Calculated properties

- amorphous Ga-Zn mixed oxide with a molar Ga-to-Zn ratio of 1:1, hydroxyl's O at interstitial H (charge +1): r2SCAN with half a core hole (remark: such values missed their lab check; a learned potential made the glass; some sites include a lasting rearrangement of the glass) O K-edge absorption onset shift relative to the same atom without the defect, maximum over 32 sites 2.59 eV, 1σ width of the distribution of O K-edge absorption onset shifts over 32 sites 0.40 eV, O K-edge XAS onset shift versus the same atom in the defect-free cell, averaged over 6 sites with 2 Ga neighbours 1.86 eV, site-averaged O K-edge onset shift ΔE_onset for O bonded to 1 Ga and 1 Zn (12 sites, relative to the same atom in the defect-free cell) 1.92 eV, site-averaged O K-edge onset shift ΔE_onset for O bonded to 1 Ga and 2 Zn (9 sites, relative to the same atom in the defect-free cell) 1.78 eV, O K-edge XAS onset shift versus the same atom in the defect-free cell, averaged over 5 sites with 3 Zn neighbours 2.21 eV
- In-Ga-Zn oxide (amorphous, 2:3:1 metal atomic ratio), O atom (bonded to 2 In and 1 Ga; 3.70 Å from the defect) at an O vacancy with one H 2.5 Å away (charge -1; as H on metal; the missing O was bonded to 2 Ga and 1 Zn; the metals nearest to the vacant site are Ga at 1.4 Å, Zn at 1.6 Å, Ga at 2.9 Å, Ga at 3.4 Å and Zn at 3.4 Å): r²SCAN (remark: not checked against measurements; a learned potential made the glass; metals trap two of the electrons, and in HSE06 such forms are almost never as stable as charge +1; without the cell's charged background, about 0.2 eV higher per unit of positive charge; with the core hole its sign may differ) initial-state O 1s binding energy relative to the average for oxygen in the defect-free film -0.50 eV, initial-state contribution to the O 1s binding energy shift, referenced to the same atom with no defect present -0.11 eV
- supported W_6 cluster on bare RuAl(110), without surface reaction: RPBE (remark: the same calculation in r2SCAN+rVV10 missed its lab check) energy of the non-flat (heaped or upright) geometry referenced to the flat-lying geometry -0.16 eV
- amorphous Ga2O3, O atom (bonded to 3 Ga; 2.57 Å from the defect) at an O vacancy holding one H (charge +1; as H on metal; the missing O was bonded to 3 Ga; nearest metals Ga at 1.8 Å, Ga at 2.2 Å, Ga at 2.3 Å, Ga at 3.1 Å and Ga at 3.6 Å): HSE06 on r2SCAN geometries (remark: such values missed their lab check; a learned potential made the glass) nuclear quadrupole coupling constant C_Q of ¹⁷O 5.80 MHz